Simulation summary

Compound	Space group	System	Theory	Remark	Result	observed
Bi2Se3	R-3c	neutral O interstitial, 30-atom cell	optB88-vdW	-	calculated widest DOS gap near the Fermi level E_F 0.672 eV; calculated energy of the lowest unoccupied state relative to the highest occupied state 0.672 eV	undoped Bi2Se3 (tetradymite, R-3m): band gap 0.27 eV (298 K)
K2NaO9Ta3	P-3m1	-	r²SCAN	-	unit-cell edge length a 5.623 Å; cell parameter along the c axis 6.883 Å	-
Mg2GaAl3O8	R3m	neutral Mg-on-Al antisite, 56-atom cell	PBEsol	-	M_tot per cell 1 Bohr magnetons; highest spin moment of any atom 0.145 Bohr magnetons	-
InOSc(10-11) surface	R-3m	film 11.8 angstroms in thickness	r²SCAN	-	electron work function 3.5 eV	-
F6NaNiRb2	Fm-3m	-	PBEsol	doubtful	atomic volume 14 Å^3/atom	-
C3Si4Sn	R3m	-	PBEsol	-	near-Fermi-level density of states (DOS, window half-width ≈ 0.4 eV) 0.141 states/eV per atom	-
GaIr2W	-	slab cut parallel to the (110) plane, thickness ≈ 10 Å, Sn substituted for the outermost Ga	vdW-DF2	-	electron work function 4.7 eV	-
Al2CTa3	P4_132	point defect Sc(Ta), 1 in every 12 substituted	PET-OMAD-S (machine-learned potential)	-	substitution energy E_sub 0.1 eV	-
chalcopyrite AgGaS2	-	point defect N(S), 1 in every 16 substituted	HSE06	-	calculated widest DOS gap near the Fermi level E_F 1.432 eV; calculated energy of the lowest unoccupied state relative to the highest occupied state 0.420 eV; M_tot per cell 0.999 Bohr magnetons; highest spin moment of any atom 0.335 Bohr magnetons	undoped AgGaS2 (chalcopyrite, I-42d): band gap 2.63 eV (direct)
Al6AsSb5	Pmm2	Mg substituting for Al (site 2 of 4), 1 in 24	HSE06	-	calculated widest DOS gap near the Fermi level E_F 1.276 eV; calculated energy of the lowest unoccupied state relative to the highest occupied state 0.000 eV	-
Se3Ti2(10-11) surface	R-3c	film 5.2 angstroms in thickness	optPBE-vdW	doubtful: the gap is so narrow that the bands may be crossed or inverted	calculated min. direct gap 0.252 eV	-
Pd3Pt4(010) surface	Immm	film 5.9 angstroms in thickness	r2SCAN+SOC	-	near-Fermi-level density of states (DOS, window half-width ≈ 0.2 eV) 1.690 states/eV per atom	-